Computed values

Q: What does PET-OMAD-S (machine-learned potential) give for stannite SnCdCu2Se4 [I-42m] (-0.8% biaxial strain in the (001) plane)?
A: The frequency of the lowest Γ-point optical mode (negative values denote imaginary frequencies) is 45.61 cm^-1.

Task: estimate the MACE-MPA-0 (machine-learned potential) result for SnPb [R-3m] (+1.5% biaxial strain in the (10-10) plane).
Answer: frequency of the lowest Γ-point optical mode (negative values denote imaginary frequencies) 30.89 cm^-1

Task: estimate the PET-OMat-S (machine-learned potential) result for GaIn2As3 [P3m1].
Answer: frequency of the lowest Γ-point optical mode (negative values denote imaginary frequencies) 39.09 cm^-1

Task: estimate the GFN1-xTB (tight binding) result for Ge11Sn [P3m1].
Answer: frequency of the lowest Γ-point optical mode (negative values denote imaginary frequencies) 27.34 cm^-1

Task: estimate the r²SCAN result for D019 Ti3Ga [P63/mmc].
Answer: frequency of the lowest Γ-point optical mode (negative values denote imaginary frequencies) 143.2 cm^-1

Task: estimate the PET-OMat-S (machine-learned potential) result for Hg6SSe4Te [P3m1].
Answer: frequency of the lowest Γ-point optical mode (negative values denote imaginary frequencies) 15.42 cm^-1

Q: What does GGA-PBEsol give for rock-salt TiN [Fm-3m] (+1% biaxial strain in the (110) plane)?
A: The frequency of the lowest Γ-point optical mode (negative values denote imaginary frequencies) is 503.4 cm^-1.

Q: What does GGA-PBEsol give for ordered PbS0.5Se0.5 [P4/mmm]?
A: The frequency of the lowest Γ-point optical mode (negative values denote imaginary frequencies) is 16.25 cm^-1.

Task: estimate the GGA-PBE result for ordered Hf0.5Ti0.5NiSn [Pmn21] (+4.5% biaxial strain in the (100) plane).
Answer: frequency of the lowest Γ-point optical mode (negative values denote imaginary frequencies) 70.93 cm^-1

Task: estimate the GGA-PBEsol result for ordered Mg0.5Zn0.5O [I-42d] (-1% biaxial strain in the (100) plane).
Answer: frequency of the lowest Γ-point optical mode (negative values denote imaginary frequencies) 149.3 cm^-1, one-third of the trace of the high-frequency dielectric tensor 3.757 and isotropically averaged refractive index n(λ → ∞) 1.938

Q: What does PET-OMat-S+D3(BJ) (machine-learned potential) give for ordered In0.5Ga0.5As [P3m1] (-0.75% biaxial strain in the (11-20) plane)?
A: The frequency of the lowest Γ-point optical mode (negative values denote imaginary frequencies) is 36.85 cm^-1.

Q: What does GGA-PBEsol give for WHf2SiO8 [I-4m2]?
A: The frequency of the lowest Γ-point optical mode (negative values denote imaginary frequencies) is -75.56 cm^-1.

Task: estimate the PET-OMat-S (machine-learned potential) result for SnPb3SSe2Te [Pmm2].
Answer: frequency of the lowest Γ-point optical mode (negative values denote imaginary frequencies) -61.82 cm^-1

Experimentally, unstrained AlN (P63mc) has an electronic permittivity of 4.6.
Task: estimate the GGA-PBE result for 2H-AlN (+1% biaxial strain in the (10-10) plane, other dimensions held).
Answer: frequency of the lowest Γ-point optical mode (negative values denote imaginary frequencies) 235.4 cm^-1 and one-third of the trace of the high-frequency dielectric tensor 4.586

Task: estimate the SevenNet-0 (machine-learned potential) result for Ru6BSi2 [P-62m].
Answer: frequency of the lowest Γ-point optical mode (negative values denote imaginary frequencies) 31.29 cm^-1

Task: estimate the GGA-PBEsol result for PtSrSb [P-6m2].
Answer: frequency of the lowest Γ-point optical mode (negative values denote imaginary frequencies) 74.72 cm^-1

Q: What does GGA-PBE give for HfO2 [P42/nmc] (+2% biaxial strain in the (001) plane, other dimensions held)?
A: The frequency of the lowest Γ-point optical mode (negative values denote imaginary frequencies) is -64.34 cm^-1.

Task: estimate the LDA result for Ge5C3 [P-43m] (+2% uniaxial strain along [001]).
Answer: frequency of the lowest Γ-point optical mode (negative values denote imaginary frequencies) 150.5 cm^-1

Task: estimate the GGA-PBEsol result for CdCoF4 [Cmmm].
Answer: frequency of the lowest Γ-point optical mode (negative values denote imaginary frequencies) 36.20 cm^-1

Q: What does MACE-MPA-0 (machine-learned potential) give for a sheet of GeSb2Te4?
A: The frequency of the lowest Γ-point optical mode (negative values denote imaginary frequencies) is 34.20 cm^-1.

Task: estimate the PET-OMat-S (machine-learned potential) result for LiAgIn2Se4 [I-4].
Answer: frequency of the lowest Γ-point optical mode (negative values denote imaginary frequencies) 40.15 cm^-1

Q: What does MACE-MPA-0 (machine-learned potential) give for LuLaS3 [C2/m]?
A: The frequency of the lowest Γ-point optical mode (negative values denote imaginary frequencies) is -64.82 cm^-1.

Q: What does GGA-PBE give for Ni2BaAsSb [I4mm]?
A: The frequency of the lowest Γ-point optical mode (negative values denote imaginary frequencies) is 41.59 cm^-1.

Q: What does PET-OMat-S (machine-learned potential) give for KFeTe2 [C2/c]?
A: The frequency of the lowest Γ-point optical mode (negative values denote imaginary frequencies) is 34.00 cm^-1.

Q: What does GGA-PBE give for AlFe [Pm-3m] (+0.8% biaxial strain in the (001) plane)?
A: The frequency of the lowest Γ-point optical mode (negative values denote imaginary frequencies) is 339.7 cm^-1.

Task: estimate the GGA-PBEsol result for ordered InGa0.5Al0.5O3 [P-6m2] (+3.6% biaxial strain in the (0001) plane, other dimensions held).
Answer: frequency of the lowest Γ-point optical mode (negative values denote imaginary frequencies) 84.30 cm^-1, one-third of the trace of the high-frequency dielectric tensor 4.557 and isotropically averaged refractive index n(λ → ∞) 2.135

Q: What does SevenNet-l3i5+D3(BJ) (machine-learned potential) give for ordered In0.75Ga0.25Se [P3m1]?
A: The frequency of the lowest Γ-point optical mode (negative values denote imaginary frequencies) is 16.42 cm^-1.

Task: estimate the GGA-PBEsol result for ordered AlP0.5As0.5 [R3m] (-3.6% biaxial strain in the (11-20) plane).
Answer: frequency of the lowest Γ-point optical mode (negative values denote imaginary frequencies) 72.37 cm^-1 and one-third of the trace of the high-frequency dielectric tensor 8.899

Task: estimate the GGA-PBEsol result for a 2D slab of Ge.
Answer: frequency of the lowest Γ-point optical mode (negative values denote imaginary frequencies) -132.6 cm^-1

Q: What does AM05 give for WMo [Cmmm]?
A: The frequency of the lowest Γ-point optical mode (negative values denote imaginary frequencies) is 145.6 cm^-1.

Q: What does GGA-PBEsol give for TiAl2SrO6 [R32]?
A: The frequency of the lowest Γ-point optical mode (negative values denote imaginary frequencies) is -326.7 cm^-1.

Task: estimate the PET-OMat-S (machine-learned potential) result for Pb2SiGe3 [P3m1].
Answer: frequency of the lowest Γ-point optical mode (negative values denote imaginary frequencies) 33.43 cm^-1